Simulation summary

One impact of a neutral 15 eV Ar atom on Cl-covered monoclinic HfO2(-111) with 2.3 terminal (on-top) and 6.9 bridging Cl per nm² (incidence angle 0° from the normal, aiming point displaced 0.1 Å from the centre of the widest gap between the outermost atoms, closest approach of the incident line 0.14 Å to O 0.6 Å down and 1.89 Å to Hf 0.1 Å down from the top, substrate temperature 0 K, at the moment of largest force on the projectile) was studied in PBEsol on r2SCAN geometries (remark: not checked against measurements; one trajectory, not a mean), where its potential energy with respect to the substrate at rest and the projectile at infinite separation equals 7.88 eV. Within LAK on r2SCAN geometries, a Zn atom (bonded to 4 O; 2.72 Å from the defect) at an O vacancy (charge +2; the missing O was bonded to 2 In and 2 Zn; nearest metals Zn at 2.3 Å, In at 2.4 Å, In at 2.4 Å, Zn at 2.7 Å and In at 3.8 Å) in amorphous indium zinc oxide with an atomic In:Zn ratio of 5:1 (remark: such values missed their lab check; a learned potential made the glass; the sign means little, as η is near 1) is found to have a QCC C_Q for Zn-67 of 31.6 MHz. Ge impurity in Ta2C (P-3m1, No. 164) (chemical potentials bounded by the elemental phases or spontaneous vacancy formation, competing compounds not considered) was studied in optB86b-vdW on r2SCAN geometries (remark: the same calculation in r2SCAN missed its lab check), where its equilibrium activation energy for diffusion by the Ta vacancy mechanism, relative to its most stable site (Ta-rich limit) equals 8.55 eV and its C-rich equilibrium activation enthalpy of diffusion via V_Ta, with its most stable site as the zero of energy equals 7.25 eV. Within r2SCAN ΔSCF on r2SCAN+rVV10 geometries, a C atom (in C4H13N2OSn; bonded to 3 H and N; one of 4 alike) of the adsorbed product of the step O-Sn(NMe2)3* + H2O → O-Sn(NMe2)2(OH)* + HNMe2 (earlier: Sn(NMe2)4 binds at O-H and loses NMe2 as HNMe2) on hydroxylated β-Ga2O3(010) surface with 5.8 terminal and 5.8 bridging OH groups per nm² (θ = 0.73 nm⁻²) (remark: its lab check passed, but had no case like this; the product may have lower forms) is found to have an EB(C 1s) (adsorbate-free surface E_vac = 0, calibrated to one experimental line) of 290.84 eV.